Simulation summary

r2SCAN run on SrCaZn2Si2 (space group No. 164) finished: mean interband ε2 from 800 to 2500 nm = 8.5
r2SCAN run on CaAu2In (space group No. 225) finished: mean interband ε2 from 800 to 2500 nm = 50
r²SCAN+rVV10 run on La4AuPTe2 (space group P2/m) finished: mean interband ε2 from 800 to 2500 nm = 19
r2SCAN run on Ti4SiC2 (space group Cmcm) finished: mean interband ε2 from 800 to 2500 nm = 28
r2SCAN run on Zr4Ni3Pd (space group No. 25) finished: mean interband ε2 from 800 to 2500 nm = 44
r2SCAN run on YZr2Ir2In3 (space group No. 38) finished: mean interband ε2 from 800 to 2500 nm = 41
r2SCAN run on LaPtSnSi (space group No. 11) finished: mean interband ε2 from 800 to 2500 nm = 20
r2SCAN run on SmRu2Ge2 (space group No. 139) finished: mean interband ε2 from 800 to 2500 nm = 20
r²SCAN+U run on Ba2Nd2Co4O11 (space group No. 10) finished: mean interband ε2 from 800 to 2500 nm = 3.2
r²SCAN+rVV10 run on CaSc4Sb5 (space group No. 71) finished: mean interband ε2 from 800 to 2500 nm = 16
r2SCAN run on SrMo2Ge2C (space group P4/mmm) finished: mean interband ε2 from 800 to 2500 nm = 22
r2SCAN run on Pd2PtZn (space group P4/mmm) finished: mean interband ε2 from 800 to 2500 nm = 35